hybrid DFT (HSE06) gives In on P's site near the interface of Al2O3 on In-terminated InP(001) (1.1 Å into the InP from interface 2, the lower cation-terminated (001) face of InP against Al2O3, at a site bonded to 4 In) (remark: one site in one model; a metastable level; includes a wider rearrangement of the stack; this method missed its lab check; includes rebonding) a vertical level above valence band of InP (charge 0 to +1) of 0.27 eV, a relaxation energy after the vertical transition (charge 0 to +1) of 0.54 eV and a mass-weighted displacement ΔQ between the charge states (+1/0) of 22.8 amu^½ Å.